{"compound": "Y6Ge2Se3S", "space_group": "P-1", "system": "neutral Ge vacancy, 36-atom cell", "method": "HSE06", "density of states within about 0.4 eV of the Fermi energy [states/eV per atom]": 0.297}
{"compound": "Mn2AlSi", "space_group": "P4/mmm, tetragonal", "system": "(110) slab, thickness t = 6.1 Å", "method": "PBEsol", "magnetic moment [μB per atom]": 1.03}
{"compound": "TaRhCuGa", "space_group": "F-43m", "system": "neutral Ga-on-Cu antisite, 32-atom cell, from the pure elements", "method": "PBEsol", "ΔEf [eV]": 0.39}
{"compound": "Ba2SiS4 (barium orthothiosilicate)", "space_group": "P21/m, monoclinic", "system": "neutral V_Ba center (8-fold site), 28-atom host supercell, chemical potentials taken from the elemental phases", "method": "PBEsol", "remark": "doubtful", "ΔEf [eV]": 7.26}
{"compound": "Sn3Si5", "space_group": "Fmm2, orthorhombic", "system": "As_Si center (site 3 of 3), 1 out of 20", "method": "r2SCAN", "lattice parameter along the a axis [Å]": 8.240, "b-axis lattice constant [Å]": 8.338, "c [Å]": 11.75, "mean distance between the dopant and its 4 nearest neighbours [Å]": 2.563, "volumetric strain based on volume per atom [%]": 0.525}
{"compound": "Y8CuAu5Zn2", "space_group": "I4/mmm", "method": "PBEsol", "density of states within about 0.4 eV of the Fermi energy [states/eV per atom]": 0.697, "G_VRH [GPa]": 36.80, "Hill-averaged Young's modulus [GPa]": 96.49, "largest normal-mode wavenumber at the simulation cell's Brillouin-zone center [cm^-1]": 180.0, "enthalpy of mixing ΔH_mix from the P4/mmm end members Y4Au3Zn and Y4Cu3Zn [meV per atom]": -1.196, "Poisson's ratio (Hill)": 0.311}
{"compound": "La5In3", "space_group": "I4/mcm, tetragonal", "system": "(101) slab, thickness t = 11.0 Å", "method": "vdW-DF-C09", "density of states within about 0.2 eV of the Fermi energy [states/eV per atom]": 1.265}
{"compound": "Ag2S3", "space_group": "Fdd2, orthorhombic", "system": "(100) slab, thickness t = 12.0 Å", "method": "PBEsol", "γ_surf [J/m2]": 0.46}
{"compound": "V2O5", "space_group": "Fdd2", "system": "neutral O vacancy (site 3 of 3), 28-atom cell, O-rich", "method": "HSE06", "remark": "doubtful: it relaxed to a cell whose proportions differ from the given one's by over 8%", "ΔEf [eV]": 2.16}
{"compound": "Ta2FeIr2NiZn2", "space_group": "P-4m2, tetragonal", "method": "SG4", "density of states within about 0.4 eV of the Fermi energy [states/eV per atom]": 0.478}
{"compound": "Ti5NbC3N3", "space_group": "P3m1", "system": "neutral N vacancy (site 2 of 3), 48-atom cell, from the pure elements", "method": "PBEsol", "remark": "doubtful", "ΔEf [eV]": 2.05}
{"compound": "Hf3Ta3W2C8", "space_group": "P2/m, monoclinic", "method": "MACE-MPA-0 (machine-learned potential)", "G_VRH [GPa]": 204.9, "Hill-averaged Young's modulus [GPa]": 512.7, "largest normal-mode wavenumber at the simulation cell's Brillouin-zone center [cm^-1]": 709.6, "enthalpy of mixing ΔH_mix from the R-3m end members Ta3WC4 and Hf3WC4 [meV per atom]": -22.47, "Poisson's ratio (Hill)": 0.251, "polycrystalline P-wave velocity [km/s]": 6.633}
{"compound": "Sr6RhSb2", "space_group": "P-62m, hexagonal", "system": "(10-10) slab, thickness t = 7.5 Å", "method": "HSE03", "theoretical bandgap energy [eV]": 0.00}
{"compound": "TaCo6Al", "space_group": "P-6m2, hexagonal", "method": "LDA", "density of states within about 0.4 eV of the Fermi energy [states/eV per atom]": 1.416, "spin polarisation near the Fermi level [%]": -36.00, "largest local magnetic moment (spin contribution) [μ_B]": 0.959}
{"compound": "Zr3TiV6Ir2", "space_group": "R3m, rhombohedral", "method": "r2SCAN", "theoretical bandgap energy [eV]": 0.00}
{"compound": "SrCu7O12", "space_group": "Im-3, cubic", "system": "neutral V_Cu center (4-fold site), periodic cell with 40 atoms", "method": "r²SCAN+D3(BJ)", "density of states within about 0.4 eV of the Fermi energy [states/eV per atom]": 0.530}
{"compound": "K2NaP", "space_group": "P63mc, hexagonal", "method": "SevenNet-0 (machine-learned potential)", "largest normal-mode wavenumber at the simulation cell's Brillouin-zone center [cm^-1]": 175.8}
{"compound": "ZrTaCo2Ni2", "space_group": "Imm2", "method": "PBEsol", "crystallographic density Dx [g/cm³]": 10.97, "mean nearest-neighbour distance [Å]": 2.506, "lattice parameter along the a axis [Å]": 4.735, "b-axis lattice constant [Å]": 4.802, "c [Å]": 6.755, "mean separation ⟨d⟩ between cobalt and its 6 closest neighbors [Å]": 2.391}
{"compound": "Nb11CuO12", "space_group": "I4/mmm, tetragonal", "method": "PBEsol", "density of states within about 0.4 eV of the Fermi energy [states/eV per atom]": 0.424}
{"compound": "BaAgF6", "space_group": "C2/m, monoclinic", "method": "r2SCAN", "lattice parameter along the a axis [Å]": 6.611, "b-axis lattice constant [Å]": 7.629, "c [Å]": 4.825, "crystallographic density Dx [g/cm³]": 5.035, "mean nearest-neighbour distance [Å]": 2.073, "mean separation ⟨d⟩ between silver and its 6 closest neighbors [Å]": 1.991}
{"compound": "Ni2GaS3", "space_group": "Cc, monoclinic", "system": "neutral S_Ni center (site 1 of 2), periodic cell with 36 atoms", "method": "HSE12s", "density of states within about 0.4 eV of the Fermi energy [states/eV per atom]": 0.226}
{"compound": "Pt2PdSi4", "space_group": "R-3m, rhombohedral", "system": "neutral V_Si center (6-fold site), 28-atom host supercell, chemical potentials taken from the elemental phases", "method": "r2SCAN", "ΔEf [eV]": 0.98}
{"compound": "HfIrNi", "space_group": "P21/m, monoclinic", "method": "AM05", "density of states within about 0.4 eV of the Fermi energy [states/eV per atom]": 0.730}
{"compound": "VTeI", "space_group": "P21/m, monoclinic", "system": "ultrathin sheet, 2 ML", "method": "rev-vdW-DF2", "CBM depth below vacuum [eV]": 4.57}